{"formula": "initially clean Al(100) with 3.1 F atoms added per nm²", "case": "recoil ejection of AlF from the surface, single trajectory, 8.665 eV kick to the whole AlF group along the outward normal (3 Al-F surface bonds, Al 1.62 Å below the topmost atom), 1.27 nm² cell at 0 K, fragment taken as the kicked atoms with the ligands they carried, less any lost on the way", "xc": "r²SCAN molecular dynamics", "rise of the departing fragment (at 8.83 fs) [Å]": 0.51, "rise of the departing fragment (at 20.6 fs) [Å]": 1.06, "rise of the departing fragment (at 35.71 fs) [Å]": 1.51, "rise of the departing fragment (at 182.38 fs) [Å]": 2.05, "rise of the departing fragment (at 199.02 fs) [Å]": 2.52, "rise of the departing fragment (at 335.87 fs) [Å]": 3.02}